DFT results

triclinic Ti$_4$SnO$_{10}$ [P-1, #2] / DFT (r2SCAN) / average Bader volume of Ti: 6.9 Å3 / average Bader volume of Sn: 9.6 Å3 / average Bader volume of O: 12.4 Å3
trigonal RbKSeS [P3m1, #156] / r2SCAN+rVV10 / sulfur 3p occupation number per atom: 4.9 / occupied S 3p band centre relative to the VBM: -1.95 eV
tetragonal La$_2$HfRh$_4$As$_3$ [P-4m2, #115] / DFT (r2SCAN) / calculated fundamental gap including spin–orbit effects: 0.00 eV
orthorhombic TiTa$_{14}$W [Cmmm, #65] / DFT (r2SCAN) / ΔH$_f$: 0.00 eV atom⁻¹
WCo3 [I4/mmm] / DFT (r2SCAN) / average Bader volume of W: 13.4 Å3 / average Bader volume of Co: 10.8 Å3
defect chalcopyrite HgGa2Se4 [I-4] / r2SCAN+rVV10 / electric field gradient V$_{zz}$ at Se: -16.5 ×10²¹ V/m² / asymmetry parameter of the electric field gradient at Se: 0.50
monoclinic AgB$_4$O$_6$F [C2, #5] / DFT (r2SCAN) / calculated band gap volume deformation potential: 0.00 eV / calculated volume deformation potential of the minimum direct band gap: 0.00 eV
tetragonal Ca$_2$PdAl$_{12}$ [P4/nbm, #125] / DFT (r2SCAN) / ρλ along the worst axis: 46.3 ×10⁻¹⁶ Ω m²
MgMoRh2 [P4/mmm] / DFT (r2SCAN) / unscreened Drude plasma frequency ħω_p: 6.37 eV / smallest eigenvalue of the unscreened plasma frequency tensor: 6.24 eV / lowest plasmon energy: 10.91 eV / plasmonic figure of merit −ε′/ε″ at 633 nm: 0.07 / solar absorptance at zero transmittance: 34 % / luminous transmittance of a 10 nm thick film: 14 %
bcc hafnium / DFT (r2SCAN) / ΔH$_f$: 0.21 eV atom⁻¹
Ca5Zn2Ga [I4/mcm] / DFT (r2SCAN) / bulk modulus: 31.7 GPa
triclinic C$_{12}$H$_{10}$Br$_2$N$_2$Zn [P-1, #2] / r2SCAN+rVV10 / electron density-of-states effective mass: 3.3 mₑ / effective density of states in the conduction band at room temperature: 1.5e+20 cm⁻³ / energy difference between the first and second conduction bands: 0.10 eV / hole effective mass: 3.1 mₑ / density of states effective mass of holes: 4.3 mₑ / effective valence band density of states (300 K): 2.2e+20 cm⁻³